DFT results

Within PBEsol, vacancies created by randomly removing Si atoms in RuSi (No. 221) (6.1 defects per 100 lattice sites, i.e. 12% of the Si sublattice) is found to have a typical nearest-neighbour Si–Si separation of 2.86 Å, a typical interatomic distance from silicon to the closest ruthenium atom of 2.43 Å and a typical nearest-neighbour Ru–Ru separation of 2.85 Å.

Within PBEsol, randomly distributed substitutional Ni on Si sites in Ni$_{2}$Si (No. 62) (6.2 defects per 100 lattice sites, i.e. 19% of the Si sublattice) is found to have a typical nearest-neighbour Si–Si separation of 3.01 Å, a typical interatomic distance from silicon to the closest nickel atom of 2.29 Å and a typical nearest-neighbour Ni–Ni separation of 2.41 Å.

Randomly placed Si atoms on Pd sites in Pd2Si (P-62m) (12.2 per 100 lattice sites, or 18% of the Pd sites) was studied in PBEsol (remark: the lattice partly rebuilt itself on relaxing; a cell changed shape, which a film might not allow), where its typical nearest-neighbour Si–Si separation equals 2.48 Å, its typical interatomic distance from silicon to the closest palladium atom equals 2.41 Å and its typical nearest-neighbour Pd–Pd separation equals 2.79 Å.

Within PBEsol, randomly distributed substitutional Si on Ti sites in TiN (No. 225) (5.8 defects per 100 lattice sites, i.e. 12% of the Ti sublattice) is found to have a typical nearest-neighbour Si–Si separation of 2.91 Å, a typical interatomic distance from silicon to the closest titanium atom of 2.95 Å, a typical interatomic distance from silicon to the closest nitrogen atom of 1.89 Å, a typical nearest-neighbour Ti–Ti separation of 2.90 Å, a typical interatomic distance from titanium to the closest nitrogen atom of 2.07 Å and a typical nearest-neighbour N–N separation of 2.80 Å.

Within PBEsol, structurally amorphous V$_{3}$Si (melted and then quenched) (remark: a learned potential made the glass) is found to have a typical distance from each Si atom to its closest Si neighbor of 2.76 Å, a typical nearest-neighbor distance d$_{NN}$ from Si sites to V atoms of 2.41 Å and a typical distance from each V atom to its closest V neighbor of 2.43 Å.

Randomly placed Si atoms on Cu sites in Cu (Fm-3m) (5.8 per 100 lattice sites) was studied in PBEsol, where its typical nearest-neighbour Si–Si separation equals 3.32 Å, its typical interatomic distance from silicon to the closest copper atom equals 2.47 Å and its typical nearest-neighbour Cu–Cu separation equals 2.51 Å.

Within PBEsol, randomly distributed substitutional Si on W sites in W$_{2}$N (No. 141) (12.0 defects per 100 lattice sites, i.e. 18% of the W sublattice) (remark: many defects may have changed form on relaxing; not fully relaxed) is found to have a typical nearest-neighbour Si–Si separation of 2.59 Å, a typical interatomic distance from silicon to the closest nitrogen atom of 1.86 Å, a typical interatomic distance from silicon to the closest tungsten atom of 2.50 Å, a typical nearest-neighbour N–N separation of 2.70 Å, a typical interatomic distance from nitrogen to the closest tungsten atom of 2.07 Å and a typical nearest-neighbour W–W separation of 2.71 Å.

Randomly distributed substitutional Co on Si sites in CoSi (No. 198) (defect concentration 12% on the Si sublattice, 6.2 per 100 sites overall, FM starting configuration) was studied in PBEsol, where its typical nearest-neighbour Si–Si separation equals 2.68 Å, its typical interatomic distance from silicon to the closest cobalt atom equals 2.28 Å and its typical nearest-neighbour Co–Co separation equals 2.43 Å.